Computed values

clean W(110), reaction Zr(NMe2)4 → C8H23N4Zr* + H* (by C-H scission; Zr(NMe2)4 = tetrakis(dimethylamido)zirconium), 1.13 nm² cell by r²SCAN+rVV10 => C-H distance at the transition state (a bond that the reaction breaks) 1.48 Å, lower bound on the transition state's imaginary frequency 1107 cm-1, zero-point correction to the transition-state energy (relative to the separated reactants) -0.10 eV
clean Ru(0001), reaction HfCp(OMe)3 → C8H13HfO3* + H* (by C-H scission; HfCp(OMe)3 = (cyclopentadienyl)trimethoxohafnium), 1.01 nm² cell by r²SCAN+rVV10 (remark: crowded by its periodic images) => C-H distance at the transition state (a bond that the reaction breaks) 1.50 Å, lower bound on the transition state's imaginary frequency 810 cm-1, zero-point correction to the transition-state energy (relative to the separated reactants) -0.16 eV
bare Cu(111), reaction PhCOOH → C7H5O2* + H* (by C-H scission; PhCOOH = benzoic acid), 0.88 nm² cell by r²SCAN+rVV10 => C-H distance at the transition state (a bond that the reaction breaks) 1.70 Å, lower bound on the transition state's imaginary frequency 1020 cm-1
clean TiN(100), reaction thiophene → C4H3S* + H* (by C-H scission, on the surface's metal atoms), 1.16 nm² cell by r²SCAN+rVV10 => C-H distance at the transition state (a bond that the reaction breaks) 1.69 Å, lower bound on the transition state's imaginary frequency 683 cm-1, zero-point correction to the transition-state energy (relative to the separated reactants) -0.20 eV
H-covered InP(001)-2×2, reaction Al(CH3)3(g) + H* → Al(CH3)2* + CH4(g) (exchange with a surface group; the molecule's C atom bonds to the surface group's H atom, and the rest of the molecule stays on the surface) at a surface P atom, one H on each dimer, 1.39 nm² cell by r²SCAN+rVV10 => C-H distance at the transition state (a bond that the reaction forms) 1.50 Å, Al-C distance at the transition state (a bond that the reaction breaks) 2.11 Å, P-H distance at the transition state (a bond that the reaction breaks) 1.67 Å, lower bound on the transition state's imaginary frequency 984 cm-1
clean Mo(110), reaction BuCHCH2 → C6H11* + H* (by C-H scission; BuCHCH2 = 1-hexene), 1.12 nm² cell by r²SCAN+rVV10 => C-H distance at the transition state (a bond that the reaction breaks) 1.62 Å, lower bound on the transition state's imaginary frequency 956 cm-1, zero-point correction to the transition-state energy (relative to the separated reactants) -0.24 eV
bare Pt(111), reaction AcOH → C2H3O2* + H* (by C-H scission; AcOH = acetic acid), 1.07 nm² cell by r²SCAN+rVV10 (remark: its electronic state is in doubt) => C-H distance at the transition state (a bond that the reaction breaks) 1.46 Å, lower bound on the transition state's imaginary frequency 971 cm-1